Calculated properties

We ran PBEsol on the band of the symmetric N-H stretch of NH2 bonded to two Ru (one mode per cell) at the reacting site before the step NH2* → NH* + H* (earlier: NH2 is adsorbed alone) on clean Ru(0001) surface (1.0 nm² supercell) (remark: such values missed their lab check in r2SCAN+rVV10) and found that its band position (harmonic approximation) is 3316 cm-1.